Simulation summary

At the r2SCAN meta-GGA level, O4PdPr2 (space group Cmce, No. 64) shows a cell volume per atom of 14.8 Å³/atom. At the r2SCAN+rVV10, harmonic level, ordered Mg0.75Cd0.25S (space group Cmmm, No. 65) shows a r2SCAN frequency of the lowest optical mode at Γ (negative values denote imaginary frequencies) of 91 cm⁻¹, a highest Γ-point phonon frequency without LO-TO splitting (r2SCAN) of 335 cm⁻¹, a lowest wavenumber of the cell-doubling phonons calculated with r2SCAN (negative if imaginary) of 66 cm⁻¹, a largest-magnitude imaginary frequency in the r2SCAN phonon spectrum (shown as negative, 0 if none) of 0 cm⁻¹, a maximum phonon frequency (r2SCAN) of 388 cm⁻¹ and a r²SCAN mean phonon frequency of 206 cm⁻¹. At the r2SCAN meta-GGA level, MoTi2 (space group I4/mmm, No. 139) (remark: the magnetic order is undecided) shows a net magnetic moment μ of 0.29 μB/atom. At the HSEsol level, Cs16Ag8Sc7SbBr48 (space group Fm-3m) shows a formation energy per atom of -1.64 eV atom⁻¹. According to r2SCAN+rVV10, the Au2Sc2Sn(111) surface (space group P4/mbm, No. 127) has an E_surf of 1.43 J/m². At the r2SCAN meta-GGA level, Gd2W3O12 (gadolinium tungstate) (space group Pbcn, No. 60) (remark: the magnetic order is undecided) shows a largest atom-resolved magnetic moment of 6.86 μ_B, a magnetisation μ0M of 0.00 T and a min(E_non-FM) − EFM of 0.0 meV per magnetic atom. According to r2SCAN meta-GGA, the 3R-copper aluminum oxide(01-12) surface has an adsorption energy of intact H2 (r²SCAN) of -0.09 eV. At the r2SCAN+rVV10 level, Al2InNaTe4 (space group I422, No. 97) shows a bulk modulus K of 27 GPa.